{"compound": "(001)-oriented BiSnBS4 surface", "space_group": "P21", "system": "outermost layer Bi, subsurface S, from the bulk band edges", "method": "r2SCAN+rVV10", "ionisation energy [eV]": 5.00}
{"compound": "(102)-oriented ErBi2O4Br surface", "space_group": "P4/mmm", "system": "outermost layer O, subsurface O and Bi, from the bulk band edges", "method": "r²SCAN", "remark": "4f levels left out", "ionisation energy [eV]": 5.95}
{"compound": "(001)-oriented Cd2GeSiP4 surface", "space_group": "I-4", "system": "outermost layer a half-occupied layer of P, subsurface CdSi, from the bulk band edges", "method": "HSE", "ionisation energy [eV]": 6.01}
{"compound": "Na2Zn(OH)4", "space_group": "P21/c", "system": "(001) surface, ending in H (out of OH) over O, H, Na, O (out of OH) and Zn, from the bulk band edges", "method": "r²SCAN", "ionisation energy [eV]": 5.40}
{"compound": "Ba3TeS2", "space_group": "P-3m1", "system": "(10-10) surface, ending in half a plane of BaTe over BaS, from the bulk band edges", "method": "r2SCAN+rVV10", "ionisation energy [eV]": 4.46}
{"compound": "(11-20)-oriented hexagonal Al4SiC4 surface", "system": "outermost layer Al4SiC4, subsurface Al4SiC4, from the bulk band edges", "method": "HSE", "ionisation energy [eV]": 5.00}
{"compound": "(011)-oriented MgB12C2 surface", "space_group": "Imma", "system": "outermost layer 2 B, subsurface Mg, from the bulk band edges", "method": "HSE", "ionisation energy [eV]": 5.75}
{"compound": "K2CuP4O12", "space_group": "Cc", "system": "(010) surface, ending in 2 O over 2 P, from the bulk band edges", "method": "r²SCAN", "ionisation energy [eV]": 8.13}
{"compound": "Hf3SnO8", "space_group": "P2", "system": "(001) surface, ending in 2 O over HfSn, from the bulk band edges", "method": "r²SCAN", "ionisation energy [eV]": 7.62}
{"compound": "(010)-oriented RbV3O8 surface", "space_group": "P21/m", "system": "outermost layer VO, subsurface O, from the bulk band edges", "method": "r²SCAN", "ionisation energy [eV]": 7.92}
{"compound": "KNa2BN2", "space_group": "I4/mmm", "system": "(101) surface, ending in half a plane of K over Na, from the bulk band edges", "method": "r²SCAN", "ionisation energy [eV]": 2.02}
{"compound": "(111)-oriented ZnIr2S4 surface", "space_group": "Fd-3m", "system": "outermost layer a half-occupied layer of Ir, subsurface Zn, from the bulk band edges", "method": "HSE", "ionisation energy [eV]": 5.18}
{"compound": "(100)-oriented bismuth copper selenium oxide surface", "space_group": "P4/nmm", "system": "outermost layer BiCuOSe, subsurface BiCuOSe, from the bulk band edges", "method": "HSE", "ionisation energy [eV]": 4.64}
{"compound": "BiNiO(AsO4)", "space_group": "P-1", "system": "(001) surface, outermost layer a half-occupied layer of BiO, subsurface a half-occupied layer of BiO and O, from the bulk band edges", "method": "HSE", "ionisation energy [eV]": 6.09}
{"compound": "(01-12)-oriented lithium hexafluorobismuthate surface", "space_group": "R-3", "system": "outermost layer a half-occupied layer of F, subsurface 2 F and LiBi, from the bulk band edges", "method": "HSE", "ionisation energy [eV]": 12.32}
{"compound": "MgHg2Te3", "space_group": "Cmc21", "system": "(100) surface, ending in HgTe over MgTe, from the bulk band edges", "method": "r2SCAN+rVV10", "ionisation energy [eV]": 5.43}